Calculated properties

We ran BLYP on tetragonal HfS (I4_1md, #109) (remark: doubtful: the gap is so narrow that the bands may be crossed or inverted) and found that its calculated minimum direct band gap is 0.128 eV.